DFT results

At the DD-r2SCANH with spin-orbit coupling level, cesium triborate [#9] shows a DD-r2SCANH minimum direct gap minus fundamental gap of 0.19 eV.
At the DD-r2SCANH with spin-orbit coupling level, lanthanum nitride [#62] shows a DD-r2SCANH minimum direct gap minus fundamental gap of 0.02 eV.